Computed values

HSE06-D3(BJ)//r2SCAN+rVV10 gives the reaction PH3(g) → PH2* + H* (dissociative adsorption; PH2 goes to the Ga atom and H to the N atom) at two top atoms that face each other across a trough (bare Ga and bare N) on GaN(10-10) clean surface (1.32 nm² surface cell) (remark: not checked against measurements) a ΔE_ads before reaction (negative if bound) of -1.13 eV and an E_rxn (product vs. separated reactants) of -2.05 eV. PBEsol on rescaled r2SCAN geometries predicts that cleavage fracture on a (0001) plane decorated with Ir_Ru substitutional defects in hexagonal Ru (P63/mmc, No. 194) (Ir coverage 3.95 atoms nm⁻² or 1 per 4 primitive 1×1 cells, no net cell charge, cleavage through a 2.13 Å interlayer gap) (remark: not checked against measurements) has a relaxed work of separation W_sep (both surfaces combined) of 5.99 J/m². r2SCAN+rVV10 predicts that the reaction Co* + 2 F* + 2 Hhfac(g) → Co vacancy + Co(hfac)2(g) + 2 HF(g) at a top Co atom (originally bonded to 5 F) on CoF2(110) facet (1.25 nm² surface cell) (remark: this method missed its lab check on which materials etch; another spin state is close in energy) has an overall reaction energy, normalized per atom removed of 2.58 eV. LC-ωPBE-D3(BJ)/SMD//B3LYP-D4 gives Si-H bond oxidation by H2O2 together with HCl in water, with the Si(SiH3)F2-H cluster representing silicon (3 extra waters included explicitly, relative to the preassociated etchant at 1 M, multistep oxidation path) (remark: this method missed its lab check) a Gibbs free energy barrier at 25 °C (largest rise from the reactants or any preceding minimum) of 120.1 kJ mol⁻¹ and a log10 of the per-bond transition state theory rate in s⁻¹ at 25 °C with 1 M preformed etchant complex of -8.2. DFT-r2SCAN gives an O atom (bonded to 3 In and 1 Zn; 3.65 Å from the defect) at an O vacancy holding one H (charge +1; as H on metal; the missing O was bonded to 1 In and 3 Zn; nearest metals Zn at 2.0 Å, In at 2.2 Å, Zn at 2.3 Å, In at 3.0 Å and Zn at 3.1 Å) in amorphous In-Zn oxide (In:Zn = 1:1) (remark: such values missed their lab check; a learned potential made the glass; includes a lasting rearrangement of the glass) a nuclear quadrupole coupling constant C_Q of ¹⁷O of 2.50 MHz and a η (EFG) of 0.46. DD-r2SCAN gives the fluorine–titanium complex (F_O–Ti_Hf) in m-HfO2 (O sublattice position coordinated by 3 Hf atoms, mean separation 2.08 Å, total spin magnetization 1 μB (charge state 0), 2 μB (charge state -1)) (remark: the host also self-traps holes; such values missed their lab check) a vertical luminescence energy for valence-band hole capture, initial defect charge -1 of 4.25 eV and a vertical excitation energy from the VBM to the defect level, initial charge state 0 of 6.26 eV. HSE06 ΔSCF predicts that an added S atom (bonded to 3 O at 1.48 to 1.54 Å and 1 In at 2.57 Å; 0.9 Å into the amorphous InGaZnO4 from the interface) at an O vacancy with added S (charge +6; 0.9 Å into the amorphous InGaZnO4 from the interface) in a stack of amorphous InGaZnO4 capped with amorphous Al2O3 (remark: atoms' shifts narrowly missed their lab check; one small model of the interface; includes a wider rearrangement of the stack; an unsure alignment; atoms move off their sites) has a S 2p3/2 BE vs. amorphous InGaZnO4 VBM (calibrated to one measured line) of 167.14 eV. DFT-r2SCAN gives the magnesium–scandium complex (Mg_Al–Sc_Al) in AlN (q = -1) a Q_Al (Bader, single atom at r = 3.7 Å from the defect centre) of 2.39 e, a Q_Al (Bader, single atom at r = 4.1 Å from the defect centre) of 2.40 e, a Q_N (Bader, single atom at r = 4.3 Å from the defect centre) of -2.41 e and an avg. Bader charge (2 Al sites, 4.4 Å from defect center) of 2.40 e.